When Be2Cd2Sn3PbAs8 (C2) is calculated with GGA-PBEsol, the enthalpy of mixing ΔH_mix from the I-4 end members BeCdSn2As4 and BeCdPb2As4 is -1.955 meV per atom.